Computed values

crystal  case  functional  remark  result
hydrogenated a-SiCN containing 39 atom % H (Si$_{36}$N$_{22}$C$_{28}$H$_{54}$ supercell)  one Ne atom, closest guest–host pair Ne···H at 2.13 Å, in one cell's bottleneck centred 2 Å from the nearest atom of the glass without the guest  transition-state theory on r2SCAN+rVV10  not checked against measurements; the glass is a bond-switching model; uncertain by an order of magnitude or more; a real film may be far more permeable  common logarithm of that cell's permeation coefficient in mol/(m s Pa) for a dilute gas at 25 °C -15.0; common logarithm of that cell's permeation coefficient in mol/(m s Pa) for a dilute gas at 200 °C -14.4; common logarithm of that cell's permeation coefficient in mol/(m s Pa) for a dilute gas at 400 °C -14.1
Si$_{27}$C$_{18}$O$_{45}$H$_{54}$ model of porous organosilicate glass (SiCOH) with two methyls for every three silicon atoms  one Cl2 molecule  transition-state theory on PBE0-D3(BJ) on r2SCAN+rVV10 geometries  not checked against measurements; the glass is a bond-switching model; may hold only below about 10^4 Pa; for the intact gas, which may also react with the glass; uncertain by an order of magnitude or more; a real film may be far more permeable; in some cells what the saddle joins is unconfirmed, or one of the path's saddles is unconfirmed, so the barrier may be too low, or the top is approximate, as no saddle converged, or a lower path may be missing, or the barrier is only a lower bound for its path  log10 permeability in mol/(m s Pa) at 25 °C (dilute-gas limit, median of 5 cells) -10.9
Si$_2$N$_2$O in non-crystalline form  one Ne atom, bottleneck of one cell, ring = 6 Si + 5 N + 1 O, d(bottleneck center–nearest atom) = 1.92 Å in the unperturbed host, guest–host d$_{min}$ = 2.19 Å for Ne···O  transition-state theory on r2SCAN+rVV10  not checked against measurements; a learned potential made the glass; uncertain by an order of magnitude or more; a real film may be far more permeable  common logarithm of that cell's permeation coefficient in mol/(m s Pa) for a dilute gas at 25 °C -37.5; common logarithm of that cell's permeation coefficient in mol/(m s Pa) for a dilute gas at 200 °C -28.8; common logarithm of that cell's permeation coefficient in mol/(m s Pa) for a dilute gas at 400 °C -24.4; common logarithm of that cell's permeation coefficient in mol/(m s Pa) for a dilute gas at 900 °C -19.9
Si$_{28}$B$_6$P$_4$O$_{75}$ glass (a borophosphosilicate with Si, B and P in the atomic proportions 14:3:2)  one CO2 molecule  transition-state theory on r2SCAN on r2SCAN+rVV10 geometries  not checked against measurements; the glass is a bond-switching model; uncertain by an order of magnitude or more; a real film may be far more permeable  log10 permeability in mol/(m s Pa) at 200 °C (dilute-gas limit, median of 5 cells) -28.5; log10 permeability in mol/(m s Pa) at 400 °C (dilute-gas limit, median of 5 cells) -24.7; log10 permeability in mol/(m s Pa) at 900 °C (dilute-gas limit, median of 5 cells) -20.7
hydrogenated amorphous silicon nitride (a-SiN:H, 20 at.% H, Si$_{44}$N$_{62}$H$_{26}$ supercell)  one H2O molecule  transition-state theory on r2SCAN+rVV10  not checked against measurements; the glass is a bond-switching model; may hold only below about 10^1 Pa; for the intact gas, which may also react with the glass; may be too low, as a cell with no path isn't counted; uncertain by an order of magnitude or more; a real film may be far more permeable; in some cells the gas reacts beyond the saddle  log10 permeability in mol/(m s Pa) at 25 °C (dilute-gas limit, median of 4 cells) -38.5
non-crystalline SiOCN with 11 atom % H (represented by Si$_{40}$O$_{40}$N$_{18}$C$_{10}$H$_{14}$)  one He atom, at the limiting constriction of one cell, ringed by 8 Si, 1 C, 2 N and 5 O atoms, centre 2.13 Å from the nearest atom of the unperturbed matrix, nearest contact He–H at 2.19 Å  transition-state theory on r2SCAN+rVV10  not checked against measurements; the glass is a bond-switching model; uncertain by an order of magnitude or more; a real film may be far more permeable  common logarithm of that cell's permeation coefficient in mol/(m s Pa) for a dilute gas at 25 °C -14.0; common logarithm of that cell's permeation coefficient in mol/(m s Pa) for a dilute gas at 200 °C -13.5; common logarithm of that cell's permeation coefficient in mol/(m s Pa) for a dilute gas at 400 °C -13.3
organosilicate glass (SiCOH) with one methyl group to three Si (modelled as Si30C10O55H30)  one N2 molecule, at one cell's bottleneck, centred 2.17 Å from the nearest atom of the undisturbed glass, closest contact N to H 2.44 Å  transition-state theory on r2SCAN+rVV10  not checked against measurements; the glass is a bond-switching model; what the saddle joins is unconfirmed; the barrier is only a lower bound for its path; uncertain by an order of magnitude or more; a real film may be far more permeable  common logarithm of that cell's permeation coefficient in mol/(m s Pa) for a dilute gas at 25 °C -22.3; common logarithm of that cell's permeation coefficient in mol/(m s Pa) for a dilute gas at 200 °C -19.5; common logarithm of that cell's permeation coefficient in mol/(m s Pa) for a dilute gas at 400 °C -18.0
densified amorphous SiO2  one CH4 molecule, at one cell's bottleneck, in a ring of 7 Si and 7 O atoms, centred 1.84 Å from the nearest atom of the undisturbed glass, closest contact H to O 1.82 Å  transition-state theory on r2SCAN+rVV10  not checked against measurements; the glass is a bond-switching model; uncertain by an order of magnitude or more; a real film may be far more permeable  common logarithm of that cell's permeation coefficient in mol/(m s Pa) for a dilute gas at 25 °C -67.2; common logarithm of that cell's permeation coefficient in mol/(m s Pa) for a dilute gas at 200 °C -48.2; common logarithm of that cell's permeation coefficient in mol/(m s Pa) for a dilute gas at 400 °C -38.5; common logarithm of that cell's permeation coefficient in mol/(m s Pa) for a dilute gas at 900 °C -28.6
organosilicate glass (SiCOH) with one methyl group to each Si (modelled as Si22C22O33H66)  one Ar atom  transition-state theory on rev-vdW-DF2 on r2SCAN+rVV10 geometries  not checked against measurements; the glass is a bond-switching model; uncertain by an order of magnitude or more; a real film may be far more permeable; in some cells the top is approximate, as no saddle converged, or the gas only turns or shifts at the saddle, or one of the path's saddles is unconfirmed, so the barrier may be too low  log10 permeability in mol/(m s Pa) at 25 °C (dilute-gas limit, median of 5 cells) -19.7; log10 permeability in mol/(m s Pa) at 200 °C (dilute-gas limit, median of 5 cells) -17.5; log10 permeability in mol/(m s Pa) at 400 °C (dilute-gas limit, median of 5 cells) -16.4
phosphosilicate glass with one P to eight Si (modelled as Si32P4O74)  one Xe atom, at one cell's bottleneck, in a ring of 9 Si, 1 P and 10 O atoms, centred 2.3 Å from the nearest atom of the undisturbed glass, closest contact Xe to O 2.79 Å  transition-state theory on r2SCAN+rVV10  not checked against measurements; the glass is a bond-switching model; uncertain by an order of magnitude or more; a real film may be far more permeable  common logarithm of that cell's permeation coefficient in mol/(m s Pa) for a dilute gas at 25 °C -54.2; common logarithm of that cell's permeation coefficient in mol/(m s Pa) for a dilute gas at 200 °C -39.5; common logarithm of that cell's permeation coefficient in mol/(m s Pa) for a dilute gas at 400 °C -32.1; common logarithm of that cell's permeation coefficient in mol/(m s Pa) for a dilute gas at 900 °C -24.5
non-crystalline SiBCN with 8 atom % H (represented by Si$_{28}$B$_{24}$N$_{54}$C$_8$H$_{10}$)  one CO molecule  transition-state theory on PBE0-D3(BJ) on r2SCAN+rVV10 geometries  not checked against measurements; the glass is a bond-switching model; for the intact gas, which may also react with the glass; may be too low, as a cell with no path isn't counted; uncertain by an order of magnitude or more; a real film may be far more permeable  log10 permeability in mol/(m s Pa) at 200 °C (dilute-gas limit, median of 4 cells) -25.6; log10 permeability in mol/(m s Pa) at 400 °C (dilute-gas limit, median of 4 cells) -22.6
organosilicate glass (SiCOH) with CH2 as a quarter of its bridges (modelled as Si32C16O48H32)  one HF molecule, at one cell's bottleneck, in a ring of 9 Si, 3 C and 6 O atoms, centred 1.52 Å from the nearest atom of the undisturbed glass, closest contact F to H 2.17 Å  transition-state theory on r2SCAN+rVV10  not checked against measurements; the glass is a bond-switching model; may hold only below about 10^2 Pa; uncertain by an order of magnitude or more; a real film may be far more permeable  common logarithm of that cell's permeation coefficient in mol/(m s Pa) for a dilute gas at 25 °C -11.7
hydrogenated a-SiC containing 42 atom % H (Si$_{40}$C$_{44}$H$_{60}$ supercell)  one triplet O2 molecule, closest guest–host pair O···H at 1.99 Å, in one cell's bottleneck centred 1.66 Å from the nearest atom of the glass without the guest  transition-state theory on r2SCAN+rVV10  not checked against measurements; the glass is a bond-switching model; the search can miss sites where the gas takes an electron or reacts; uncertain by an order of magnitude or more; a real film may be far more permeable  common logarithm of that cell's permeation coefficient in mol/(m s Pa) for a dilute gas at 25 °C -29.6; common logarithm of that cell's permeation coefficient in mol/(m s Pa) for a dilute gas at 200 °C -24.3; common logarithm of that cell's permeation coefficient in mol/(m s Pa) for a dilute gas at 400 °C -21.5
a-C:H network whose H atomic fraction is 36% (represented by C$_{96}$H$_{54}$)  one triplet O2 molecule, bottleneck of a single cell, C26 ring, center 1.43 Å from nearest unperturbed host atom, min. contact O–H 1.70 Å  transition-state theory on r2SCAN+rVV10  not checked against measurements; the glass is a bond-switching model; the search can miss sites where the gas takes an electron or reacts; may hold only below about 10^5 Pa; uncertain by an order of magnitude or more; a real film may be far more permeable  common logarithm of that cell's permeation coefficient in mol/(m s Pa) for a dilute gas at 25 °C -44.2
SiO$_2$ glass with six Si atoms per OH group (represented by Si$_{36}$O$_{75}$H$_6$)  one N2 molecule, at one supercell's bottleneck, ringed by 10 Si and 10 O atoms and centred 2.31 Å from the nearest atom of the empty host, with a closest N–O contact of 2.62 Å  transition-state theory on r2SCAN+rVV10  not checked against measurements; the glass is a bond-switching model; the top is approximate, as no saddle converged; uncertain by an order of magnitude or more; a real film may be far more permeable  common logarithm of that cell's permeation coefficient in mol/(m s Pa) for a dilute gas at 25 °C -22.0; common logarithm of that cell's permeation coefficient in mol/(m s Pa) for a dilute gas at 200 °C -19.3; common logarithm of that cell's permeation coefficient in mol/(m s Pa) for a dilute gas at 400 °C -17.9
sp²-bonded amorphous BN  one Kr atom  transition-state theory on r2SCAN+rVV10  not checked against measurements; the glass is a bond-switching model; uncertain by an order of magnitude or more; a real film may be far more permeable  log10 permeability in mol/(m s Pa) at 25 °C (dilute-gas limit, median of 5 cells) -94.3; log10 permeability in mol/(m s Pa) at 200 °C (dilute-gas limit, median of 5 cells) -64.8; log10 permeability in mol/(m s Pa) at 400 °C (dilute-gas limit, median of 5 cells) -49.9